DFT results

Crystal, Symmetry, Theory, Theoretical Eg [eV], lab value
1T-SnSe2, P-3m1, HSE03, 0.83, "band gap = 1.0 eV (CdI2 type (C6), indirect)"
Ba3Zn3AsPTeO14, P3, PBE+D3, 2.22, -